Computed values

Crystal; Symmetry; System; Theory; Remark; Result
RhSi (rhodium silicide); Pnma; substitutional Ca impurity at the Rh site (Ca_Rh); optB86b-vdW on r²SCAN geometries; not checked against measurements; dissolution energy of Ca with elemental bulk Ca and Rh as reference states 3.08 eV
RuSi (ruthenium monosilicide); Pm-3m; substitutional In impurity at the Si site (In_Si), rich limits from the elemental reference phases or the onset of spontaneous vacancy formation, neglecting secondary compound phases; PBEsol on r²SCAN geometries; not checked against measurements; "solution energy of In under Ru-rich conditions, relative to bulk In 1.26 eV; solution energy of In under Si-rich conditions, relative to bulk In 2.18 eV"